Calculated properties

DD-r2SCAN predicts that the point defect Y_Zr in baddeleyite (ZrO2) (in its lowest form at each charge) (remark: not checked against measurements) has a lowest of the three principal elastic dipole components, charge -1, Fermi level pinned to the VBM (positive = lattice dilation) of 5.8 eV, an elastic dipole tensor, middle principal component, q = -1, EF at VBM, positive if the defect expands the lattice of 8.5 eV and a highest elastic dipole principal value for the defect with charge -1, Fermi level at the top of the valence band (expansion positive) of 12.5 eV.
RPBE predicts that the point defect Be_Ru in hcp Ru (remark: the same calculation in PBEsol missed its lab check) has a minimum principal component of the elastic dipole tensor (positive = expansive) of -6.0 eV, a P2, elastic dipole tensor eigenvalue with P1 ≤ P2 ≤ P3 (positive for expansion) of -6.0 eV and a largest eigenvalue of the defect force-dipole tensor (positive when the defect expands the lattice) of -5.1 eV.
r²SCAN gives a nearest-neighbor Ge_Si–N_Si pair in diamond cubic Si (Fd-3m) (in its lowest form at each charge) a lowest eigenvalue of the elastic dipole tensor in charge state 0 (positive for lattice expansion) of -15.7 eV, an intermediate eigenvalue of the elastic dipole tensor in charge state 0 (positive for lattice expansion) of -15.7 eV and a P1 in the 0 charge state (elastic dipole principal values ordered P1 ≥ P2 ≥ P3, positive for dilatation of the crystal) of 0.2 eV.
HSEsol predicts that the point defect V_Si in HfSiO4 (I4_1/amd) (in its lowest form at each charge) (remark: the same atoms are lower as another defect; the supercell may bias an open shell's anisotropy; not checked against measurements) has a lowest eigenvalue of the elastic dipole tensor in charge state 0 (positive for lattice expansion) of -3.1 eV, an intermediate eigenvalue of the elastic dipole tensor in charge state 0 (positive for lattice expansion) of 6.1 eV and a P1 in the 0 charge state (elastic dipole principal values ordered P1 ≥ P2 ≥ P3, positive for dilatation of the crystal) of 12.3 eV.
r²SCAN predicts that a nearest-neighbor B_Sc–V_Sc pair in bixbyite Sc2O3 (in the lowest form on its migration path) (remark: a rival form or path lies close; not checked against measurements) has a lowest of the three principal elastic dipole components, charge -3, Fermi level pinned to the VBM (positive = lattice dilation) of 2.9 eV, an elastic dipole tensor, middle principal component, q = -3, EF at VBM, positive if the defect expands the lattice of 7.7 eV and a highest elastic dipole principal value for the defect with charge -3, Fermi level at the top of the valence band (expansion positive) of 13.4 eV.
DD-r2SCAN predicts that a nearest-neighbor S_N–V_N pair in wurtzite AlN (P6_3mc) (in the lowest form on its migration path) (remark: the pair may not be bound; a rival form or path lies close; not checked against measurements) has a lowest of the three principal elastic dipole components, charge +2, Fermi level pinned to the VBM (positive = lattice dilation) of 9.8 eV, an elastic dipole tensor, middle principal component, q = +2, EF at VBM, positive if the defect expands the lattice of 10.6 eV and a highest elastic dipole principal value for the defect with charge +2, Fermi level at the top of the valence band (expansion positive) of 24.9 eV.
DD-r2SCAN gives a nearest-neighbor O_C–O_C pair in 4H-SiC (P6_3mc) (in its lowest form at each charge) (remark: not checked against measurements) a lowest eigenvalue of the elastic dipole tensor in charge state 0 (positive for lattice expansion) of -7.3 eV, an intermediate eigenvalue of the elastic dipole tensor in charge state 0 (positive for lattice expansion) of 4.9 eV and a P1 in the 0 charge state (elastic dipole principal values ordered P1 ≥ P2 ≥ P3, positive for dilatation of the crystal) of 15.9 eV.
RPBE predicts that the point defect O_i in CaF2-type CoSi2 (in the lowest form on its migration path) (remark: not checked against measurements) has a minimum principal component of the elastic dipole tensor (positive = expansive) of 7.6 eV, a P2, elastic dipole tensor eigenvalue with P1 ≤ P2 ≤ P3 (positive for expansion) of 12.2 eV and a largest eigenvalue of the defect force-dipole tensor (positive when the defect expands the lattice) of 16.1 eV.
RPBE gives a nearest-neighbor Ga_Ti–V_Ti pair in alpha-Ti (in the lowest form on its migration path) (remark: a rival form or path lies close; the same calculation in PBEsol missed its lab check) a minimum principal component of the elastic dipole tensor (positive = expansive) of -8.2 eV, a P2, elastic dipole tensor eigenvalue with P1 ≤ P2 ≤ P3 (positive for expansion) of -5.9 eV and a largest eigenvalue of the defect force-dipole tensor (positive when the defect expands the lattice) of -5.0 eV.
HSE06 predicts that the point defect As_i in diamond (C) (in the lowest form on its migration path) (remark: the same calculation in r2SCAN missed its lab check) has a lowest of the three principal elastic dipole components, charge +1, Fermi level pinned to the VBM (positive = lattice dilation) of 43.1 eV, an elastic dipole tensor, middle principal component, q = +1, EF at VBM, positive if the defect expands the lattice of 48.6 eV and a highest elastic dipole principal value for the defect with charge +1, Fermi level at the top of the valence band (expansion positive) of 93.0 eV.
HSE06 gives a nearest-neighbor Si_Hf–N_i pair in monoclinic HfO2 (in its lowest form at each charge) (remark: the supercell may bias an open shell's anisotropy; not checked against measurements) a lowest of the three principal elastic dipole components, charge +2, Fermi level pinned to the VBM (positive = lattice dilation) of -2.3 eV, an elastic dipole tensor, middle principal component, q = +2, EF at VBM, positive if the defect expands the lattice of 11.0 eV and a highest elastic dipole principal value for the defect with charge +2, Fermi level at the top of the valence band (expansion positive) of 18.8 eV.
HSE06 predicts that F on O's site next to Si on Hf's site in HfZrO4 (Pc) (an ordered alloy, in its lowest form at each charge) (remark: not checked against measurements) has a lowest of the three principal elastic dipole components, charge -1, Fermi level pinned to the VBM (positive = lattice dilation) of 2.6 eV, an elastic dipole tensor, middle principal component, q = -1, EF at VBM, positive if the defect expands the lattice of 12.5 eV and a highest elastic dipole principal value for the defect with charge -1, Fermi level at the top of the valence band (expansion positive) of 16.2 eV.
PBEsol predicts that the point defect Zn_i in Si2N2O (Cmc2_1) (in the lowest form on its migration path) (remark: not checked against measurements) has a lowest eigenvalue of the elastic dipole tensor in charge state 0 (positive for lattice expansion) of 7.6 eV, an intermediate eigenvalue of the elastic dipole tensor in charge state 0 (positive for lattice expansion) of 8.8 eV and a P1 in the 0 charge state (elastic dipole principal values ordered P1 ≥ P2 ≥ P3, positive for dilatation of the crystal) of 10.9 eV.
r²SCAN gives the point defect Mn_Al in sapphire (Al2O3) (in its lowest form at each charge) (remark: the supercell may bias an open shell's anisotropy; not checked against measurements) a lowest eigenvalue of the elastic dipole tensor in charge state 0 (positive for lattice expansion) of 2.5 eV, an intermediate eigenvalue of the elastic dipole tensor in charge state 0 (positive for lattice expansion) of 7.8 eV and a P1 in the 0 charge state (elastic dipole principal values ordered P1 ≥ P2 ≥ P3, positive for dilatation of the crystal) of 9.1 eV.
r²SCAN gives C on B's site next to interstitial H in BN (F-43m) (in its lowest form at each charge) (remark: not checked against measurements) a lowest of the three principal elastic dipole components, charge +1, Fermi level pinned to the VBM (positive = lattice dilation) of 0.5 eV, an elastic dipole tensor, middle principal component, q = +1, EF at VBM, positive if the defect expands the lattice of 0.5 eV and a highest elastic dipole principal value for the defect with charge +1, Fermi level at the top of the valence band (expansion positive) of 30.5 eV.
HSE06 gives a nearest-neighbor H_i–H_i pair in cuprite Cu2O (in its lowest form at each charge) (remark: the supercell may bias an open shell's anisotropy; not checked against measurements) a lowest of the three principal elastic dipole components, charge +1, Fermi level pinned to the VBM (positive = lattice dilation) of 10.3 eV, an elastic dipole tensor, middle principal component, q = +1, EF at VBM, positive if the defect expands the lattice of 11.6 eV and a highest elastic dipole principal value for the defect with charge +1, Fermi level at the top of the valence band (expansion positive) of 13.7 eV.
r²SCAN predicts that a nearest-neighbor Ga_Si–V_Si pair in zinc-blende SiGe (an ordered alloy, in its lowest form at each charge) (remark: not checked against measurements) has a lowest eigenvalue of the elastic dipole tensor in charge state 0 (positive for lattice expansion) of -11.4 eV, an intermediate eigenvalue of the elastic dipole tensor in charge state 0 (positive for lattice expansion) of -4.4 eV and a P1 in the 0 charge state (elastic dipole principal values ordered P1 ≥ P2 ≥ P3, positive for dilatation of the crystal) of 2.1 eV.
HSEsol predicts that a nearest-neighbor W_In–V_Zn pair in InGaZnO4 (P2/m) (with its cations ordered, in its lowest form at each charge) (remark: the supercell may bias an open shell's anisotropy; not checked against measurements) has a lowest eigenvalue of the elastic dipole tensor in charge state 0 (positive for lattice expansion) of -7.1 eV, an intermediate eigenvalue of the elastic dipole tensor in charge state 0 (positive for lattice expansion) of -5.8 eV and a P1 in the 0 charge state (elastic dipole principal values ordered P1 ≥ P2 ≥ P3, positive for dilatation of the crystal) of -1.0 eV.
DD-r2SCAN predicts that the point defect Zn_Si in alpha-quartz SiO2 (P3_221) (in its lowest form at each charge) (remark: not checked against measurements) has a lowest of the three principal elastic dipole components, charge -2, Fermi level pinned to the VBM (positive = lattice dilation) of 0.3 eV, an elastic dipole tensor, middle principal component, q = -2, EF at VBM, positive if the defect expands the lattice of 0.5 eV and a highest elastic dipole principal value for the defect with charge -2, Fermi level at the top of the valence band (expansion positive) of 7.0 eV.
HSE06 predicts that As on Ga's site in beta-Ga2O3 (C2/m) (in its lowest form at each charge) (remark: not checked against measurements) has a lowest eigenvalue of the elastic dipole tensor in charge state 0 (positive for lattice expansion) of 7.9 eV, an intermediate eigenvalue of the elastic dipole tensor in charge state 0 (positive for lattice expansion) of 10.5 eV and a P1 in the 0 charge state (elastic dipole principal values ordered P1 ≥ P2 ≥ P3, positive for dilatation of the crystal) of 12.3 eV.
HSE06 predicts that a nearest-neighbor B_Si–C_Si pair in β-Si3N4 (P6_3/m) (in its lowest form at each charge) (remark: the supercell may bias an open shell's anisotropy; not checked against measurements) has a lowest eigenvalue of the elastic dipole tensor in charge state 0 (positive for lattice expansion) of -32.1 eV, an intermediate eigenvalue of the elastic dipole tensor in charge state 0 (positive for lattice expansion) of -20.7 eV and a P1 in the 0 charge state (elastic dipole principal values ordered P1 ≥ P2 ≥ P3, positive for dilatation of the crystal) of -4.5 eV.
HSEsol gives Si on Sn's site in rutile SnO2 (P42/mnm) (in its lowest form at each charge) (remark: not checked against measurements) a lowest eigenvalue of the elastic dipole tensor in charge state 0 (positive for lattice expansion) of -24.8 eV, an intermediate eigenvalue of the elastic dipole tensor in charge state 0 (positive for lattice expansion) of -18.2 eV and a P1 in the 0 charge state (elastic dipole principal values ordered P1 ≥ P2 ≥ P3, positive for dilatation of the crystal) of -16.6 eV.
HSE06 gives a Mn substitutional on Y in bixbyite yttria (lowest-energy structure taken separately for each charge) (remark: the supercell may bias an open shell's anisotropy; not checked against measurements) a lowest of the three principal elastic dipole components, charge -1, Fermi level pinned to the VBM (positive = lattice dilation) of -3.5 eV, an elastic dipole tensor, middle principal component, q = -1, EF at VBM, positive if the defect expands the lattice of -3.5 eV and a highest elastic dipole principal value for the defect with charge -1, Fermi level at the top of the valence band (expansion positive) of -0.2 eV.
HSE06 predicts that the point defect La_i in bixbyite In2O3 (Ia-3) (in the lowest form on its migration path) (remark: not checked against measurements) has a lowest of the three principal elastic dipole components, charge +3, Fermi level pinned to the VBM (positive = lattice dilation) of 22.8 eV, an elastic dipole tensor, middle principal component, q = +3, EF at VBM, positive if the defect expands the lattice of 23.4 eV and a highest elastic dipole principal value for the defect with charge +3, Fermi level at the top of the valence band (expansion positive) of 23.4 eV.